Within HSE06, Pd$_2$Si (dipalladium silicide) [P4/nmm] (remark: doubtful: it includes the strain energy of another functional's geometry) is found to have an energy of formation of -0.80 eV per atom. When Pd2Si (P-62m) is measured, the formation enthalpy is -240 kJ/mol (298 K). Cd$_4$BeSeTe$_4$ [R3m] was studied in vdW-DF3-opt1 (remark: doubtful: it includes the strain energy of another functional's geometry), where its energy of formation equals -0.38 eV per atom. SrMgInAl2 [Imm2] was studied in HSE06 (remark: doubtful: it includes the strain energy of another functional's geometry), where its energy of formation equals -0.28 eV per atom. Within GGA-PBEsol, Ag$_3$Pt [P6$_3$/mmc] is found to have an energy of formation of 0.03 eV per atom. Within r2SCAN-L, AuAgTi$_6$ [Pm$\bar{3}$] is found to have an energy of formation of -0.12 eV per atom. Within HSE06, Pb$_7$Pd$_5$ [I4mm] is found to have an energy of formation of -0.34 eV per atom. Zr$_2$GeSi$_2$ [C2/c] was studied in TM (remark: doubtful: it includes the strain energy of another functional's geometry), where its energy of formation equals -0.76 eV per atom. CsRb2Au3As2 [R-3m] was studied in SCAN, where its energy of formation equals -0.66 eV per atom.